Computed values

At the r²SCAN+rVV10//rev-vdW-DF2 level, the reaction Hf(MeCp)(NH)* → Hf(NH)* + (MeCp)* on Hf/N-terminated HfN(100) (remark: the same calculation in rev-vdW-DF2 missed its lab check; close to its periodic image, so may depend on the cell's size) shows a forward barrier Ea,fwd, referenced to the adsorbed reactant of 1.84 eV.
According to r²SCAN on HSE06 geometries, a zirconium–oxygen defect pair (Zr_La–O_i) in hexagonal La2O3 (charge +2, spin 1/2, about C1 symmetry, nucleus: O with 1 O at 1.33 Å, 1 Zr at 2.33 Å and 3 La at 2.57 to 2.97 Å, part of the defect and with the most spin) has a Voronoi spin population of the atom of 0.421 electrons.
At the optB88-vdW//rev-vdW-DF2 level, Al(CH3)3/Al-terminated RuAl(100) with an F precoverage of 14.9 nm⁻² (supercell area of 1.07 nm²) (remark: the same calculation in rev-vdW-DF2 missed its lab check on clean surfaces; the surface itself rearranges) shows an adsorption energy, with more negative values meaning stronger binding of -0.95 eV.
At the HSE06 on r²SCAN geometries level, a Zn atom (bonded to 3 O; to 4 O without the defect; 1.81 Å from the defect) at an O vacancy (charge 0; the missing O was bonded to 2 Ga and 2 Zn; nearest metals Ga at 1.3 Å, Zn at 1.8 Å, Zn at 2.0 Å, Ga at 2.4 Å and Ga at 3.2 Å) in amorphous indium gallium zinc oxide with an atomic ratio of In:Ga:Zn = 1:2:1 (remark: such values missed their lab check; a learned potential made the glass; includes a lasting rearrangement of the glass) shows a QCC C_Q for Zn-67 of 30.0 MHz.
According to ωB97M-V/SMD//B3LYP-D4, aqueous-phase scission of the tungsten–oxygen bond in WO2(OH)-OWO2OH (a molecular model for WO3) by H3PO4 (4 additional explicit waters, etchant concentration 1 mol/L, via initial coordination of the entering group to the metal) (remark: this method missed its lab check; the vibrations don't confirm a saddle; includes the metal's uptake of water; the metal may hold too few waters; forms with a further bridge, which can be much lower, were left out) has a relative Gibbs energy of TS1 (W-O formation, 25 °C, separated reactants taken as zero) of -16.8 kJ mol⁻¹.
At the r²SCAN+rVV10 level, polar orthorhombic (space group No. 29) ZrO2 with Sr on 3.12% of cation sites, compensating V_O on 1.56% and uncompensated V_O on 3.12% of O sites (relaxed lattice parameters and positions (zero stress), one Zr31SrO61 SQS, no configurational averaging) (remark: not checked against measurements) shows a cell length a of 5.279 Å, a cell parameter b of 5.064 Å and a c of 5.093 Å.
According to transition-state theory with Eckart tunneling on ωB97M-V//ωB97X-D3(BJ), the bimolecular gas-phase exchange InF3 + SiH(CH3)3 → InHF2 + SiF(CH3)3 (remark: not checked against measurements; overstated, as the saddle lies below the reactants) has a log10 k at 100 °C (high-pressure limit, k in cm³ molecule⁻¹ s⁻¹) of -10.7, a log10 k at 200 °C (high-pressure limit, k in cm³ molecule⁻¹ s⁻¹) of -11.5, a log10 k at 300 °C (high-pressure limit, k in cm³ molecule⁻¹ s⁻¹) of -12.0 and a log10 k at 400 °C (high-pressure limit, k in cm³ molecule⁻¹ s⁻¹) of -12.3.
At the PBEsol on r²SCAN+rVV10 geometries level, a shorted capacitor of wurtzite Zn0.67Mg0.33O (0001) between W-ended WN(0001) electrodes (8 cation planes thick, ordered alloy with zigzag chains of the rarer cation, NiAs-type WN strained to fit the film, single domain) (remark: not checked against measurements; an interface reacted; carriers spilled into the film in r2SCAN+rVV10, so barriers and fields reflect a pinned band edge, not the interface) shows an Ez in the film (+z along the out-of-plane polarization) of -0.9 MV/cm.
According to HSE06, an aluminum–hydrogen defect pair (Al_Hf–H_i) in ordered Hf0.5Zr0.5O2 in Pc (polar orthorhombic phase, Hf and Zr in alternate (001) planes, charge -1, spin 1/2, about C1 symmetry, nucleus: Zr with 7 O at 2.04 to 2.31 Å, 3.55 Å from the atom with the most spin) (remark: hardly checked against measurements for such a metal; this charge is never the stable one; much of the isotropic part may be the PAW potential's error; the isotropic part is numerically unsure by about 3 MHz; the orbital term is left out, and may be large; the isotropic part lacks core polarization) has an a_iso(⁹¹Zr) of -7.58 MHz.
According to LDA, antipolar orthorhombic (Pbca) Hf0.5Zr0.5O2 with La on 6.25% of the cation sites and Ta on 6.25% of the cation sites (clamped to the polar phase's (001) plane at +2% biaxial strain, in its own lowest orientation, one quasi-random Hf14Zr14La2Ta2O64 cell) (remark: not checked against measurements) has a shortest pseudocubic lattice parameter of 4.920 Å, an intermediate pseudocubic lattice parameter of 5.135 Å and a maximum pseudocubic lattice parameter of 5.320 Å.
According to LAK on r²SCAN geometries, an In atom (bonded to 5 O at 2.07 to 2.25 Å) in a-InGaO (In:Ga = 2:1) (pristine, quenched model 5) (remark: such values missed their lab check, which had only other elements; a learned potential made the glass) has a ¹¹⁵In NQCC (C_Q) of 201 MHz.
According to r²SCAN+rVV10, a surface O atom (bonded to Ge, and to Si of the adsorbate; 0.1 Å above the adsorbate-free surface's top heavy atom) beside the adsorbed product of the step O-H* + SiH(NMe2)3 → O-SiH(NMe2)2* + HNMe2 on dimerized Ge(100) (2×1) fully covered by OH/H pairs, one per dimer, with the OH groups in line along one side of the row (adsorption density 0.78 nm⁻²) (remark: the product may have lower forms) has a length of the O–Ge bond of 1.80 Å and a r(O_surf–Si_ads) of 1.63 Å.
At the LAK on r²SCAN geometries level, an In atom (neighbours O at 2.05, 2.07, 2.16 and 2.18 Å; nearest metal Zn at 3.04 Å; 3.99 Å from the defect) at an O vacancy holding one H (charge 0; as H on metal; the missing O was bonded to 2 Ga and 2 Zn; nearest metals Ga at 1.8 Å, Ga at 2.1 Å, Zn at 2.5 Å, Zn at 2.9 Å and Zn at 2.9 Å) in amorphous indium gallium zinc oxide with an atomic ratio of In:Ga:Zn = 1:3:6 (remark: a learned potential made the glass; this form is never the stable one in HSE06) shows a site-projected s spin magnetisation (PAW sphere) of 0.014 electrons, a np↑ − np↓ within the atomic PAW sphere of 0.020 electrons and a d-orbital spin population in the atom's PAW sphere of 0.012 electrons.
At the r2SCAN level, B on Si's site in HfSiO4 in I41/amd (net spin 2 μB at charge +1 and 1 μB at charge 0) (remark: the same atoms are lower as another defect; one charge would lose its carrier to a band; from an extrapolated curve; such barriers missed their lab check, and real ones can be far lower) shows a classical barrier for hole capture at charge state 0 (configuration-coordinate diagram) of 0.21 eV and a nonradiative hole capture barrier in the Marcus approximation, charge state 0 before capture of 0.22 eV.
According to binary-encounter-Bethe (BEB) theory on G0W0 levels//ωB97X-D3(BJ), gaseous P(NMe2)3 (name: tris(dimethylamino)phosphine) (remark: this method missed its lab check) has a peak value of the total electron ionisation cross-section Q_ion of 30.0 Å².
According to HSE06, a sulfur–oxygen defect pair (S_Si–O_i) in Si (minimum-energy configuration at every charge state) has a change in defect formation energy at -1.5% volumetric strain under hydrostatic deformation, charge state 0 of 35 meV, a change in defect formation energy at +1.5% volumetric strain under hydrostatic deformation, charge state 0 of -37 meV, an E_f(ε) − E_f(0) for charge state q = 0, biaxial strain ε = -2% in the (001) plane, most favorable orientation of -313 meV, an E_f(ε) − E_f(0) for charge state q = 0, biaxial strain ε = +2% in the (001) plane, most favorable orientation of -243 meV, a change in defect formation energy at -1% strain under uniaxial stress along [110] for charge state 0, most favorable orientation of -118 meV and a change in defect formation energy at +1% strain under uniaxial stress along [110] for charge state 0, most favorable orientation of -87 meV.
According to PBEsol on r²SCAN geometries, one impact of a neutral 25 eV Ar atom on pristine (100) facet of MgO (incident along the normal, aimed at a point 0.1 Å from the middle of the widest gap between the top atoms, on a line that passes 1.40 Å from O at the top and 1.45 Å from Mg at the top, slab at 0 K, at the moment of the greatest force on the projectile) (remark: not checked against measurements; one trajectory, not a mean) has an E_pot − E_pot(slab at rest, projectile at ∞) of 10.99 eV.
At the optB88-vdW//rev-vdW-DF2 level, CF2O on Pt(111) (remark: the same calculation in rev-vdW-DF2 missed its lab check) shows an adsorption energy, with more negative values meaning stronger binding of -0.27 eV and an energy of formation from H2O(g), CH4(g), HF(g) and H2(g) of 2.41 eV.
At the HISS level, S substituting for O near the interface of amorphous HfO2 on single-layer MoS2 (1.4 Å from interface 2 in a-HfO2, coordinated by 4 Hf) (remark: one site in one model; includes a wider rearrangement of the stack; not converged with the cell's size; the same calculation in HSE06 missed its lab check) shows an effective correlation energy U for defect charge q = +1 of -0.95 eV.
At the rev-vdW-DF2 level, CH3CH adsorbate on Al/Cu-terminated θ-phase CuAl2(101) (remark: this method missed its lab check) shows a formation energy referenced to gas-phase CH4 and H2 of 1.75 eV.
At the r²SCAN ΔSCF on r²SCAN+rVV10 geometries level, a surface Ga atom (bonded to 3 N, and to N of the adsorbate; level with the adsorbate-free surface's top heavy atom) beside reacted SiH3(NiPr2) (split into C6H16NSi (on Ga and N) and H (on Ga)) on clean GaN(10-10) slab (adsorption density 1.01 nm⁻²) (remark: its lab check passed, but had no case like this; its calibration, in a metal, may not carry over; other products may be lower) shows an EB(Ga 2p3/2) (adsorbate-free surface E_vac = 0, calibrated to one experimental line) of 1121.99 eV.
According to PBEsol + Kubo-Greenwood, randomly distributed substitutional S on Al sites in cubic AlNi in Pm-3m (c = 6.1/100 per lattice site, or 12% relative to Al sites only, static ions, directional average) (remark: many defects may have changed form on relaxing; not fully relaxed) has a ρ_res of 53.7 micro-ohm cm and a ratio of residual resistivity ρ0 to defect content of 8.8 μΩ cm per % of sites.
At the r2SCAN level, hydrogen at an interstitial site in fluorite CaF2 (charge -1, Oh symmetry, atom: the defect's H, with 8 F and 4 Ca as neighbours) shows a highest single-atom vibrational wavenumber with all other atoms frozen of 945 cm^-1, a second-highest vibrational wavenumber from the single-atom partial Hessian (all other atoms frozen) of 934 cm^-1 and an Einstein wavenumber along the softest principal axis (all other atoms fixed) of 930 cm^-1.
At the RPBE on rescaled PBEsol geometries level, a step kink (step edge ∥ [1-11]) on the (110) surface of cubic Ta in Im-3m (mean value for the two types of kink, derived from non-reconstructed (17 14 -5) and (15 10 -3) vicinal faces with a kink every 12.3 and 10.4 Å and 9.6 and 9.1 Å wide terraces, respectively) (remark: the same calculation in r2SCAN+rVV10 missed its lab check; not converged with the slab's thickness or the k-mesh) shows an energy cost of forming a single kink of 94 meV, an estimated mean kink–kink distance for noninteracting thermal kinks at T = 25 °C of 5.8 nm, an estimated mean kink–kink distance for noninteracting thermal kinks at T = 200 °C of 1.7 nm and an estimated mean kink–kink distance for noninteracting thermal kinks at T = 400 °C of 1.0 nm.